Computed values

HSE12s predicts that Au replacing Zn in SrIrZn₂ in P6₃/mmc, hexagonal (1/16 substitution) (remark: doubtful: the cells may differ in a second way, such as a distortion that only some of them made, so their differences needn't come from the stated change) has a DOS near EF (about ±0.4 eV) of 0.418 states/eV per atom. r²SCAN+SOC gives a neutral N-site vacancy (site 3 of 3) in Zr₄NbN₅ in R3̄m, rhombohedral (supercell size: 30 atoms) a DOS near EF (about ±0.4 eV) of 0.341 states/eV per atom. BEEF-vdW predicts that Cd replacing Ge in orthorhombic Cu₂GeSe₃ in Imm2, orthorhombic (1/5 substitution) has a DOS near EF (about ±0.4 eV) of 0.325 states/eV per atom. HSE06 predicts that a neutral Ni-on-Zn antisite (next to 4 Fe and 8 Zn) in FeNiZn₂ in P4mm, tetragonal (supercell size: 32 atoms) has a DOS near EF (about ±0.4 eV) of 0.297 states/eV per atom, a spin polarization near EF of -34.92 %, a net spin magnetic moment per cell of 28.02 μ_B and a maximum spin magnetic moment on a single atom of 3.187 μ_B. PBEsol predicts that Ti₂WCo₉ in R3m, rhombohedral has a DOS near EF (about ±0.4 eV) of 1.270 states/eV per atom. HSEsol predicts that a neutral Mg-site vacancy (site 1 of 2) in Mg₂HfZrRh₄ in P4/mmm, tetragonal (supercell size: 32 atoms) has a DOS near EF (about ±0.4 eV) of 0.215 states/eV per atom. PBEsol predicts that Ga replacing Cu (site 1 of 2) in luzonite (Cu₃AsS₄) (1/12 substitution) has a DOS near EF (about ±0.4 eV) of 0.331 states/eV per atom. HSE06 gives a neutral Ni-site vacancy (site 1 of 2) in PtNi₂Ga in I4̄m2, tetragonal (supercell size: 32 atoms) a DOS near EF (about ±0.4 eV) of 0.713 states/eV per atom.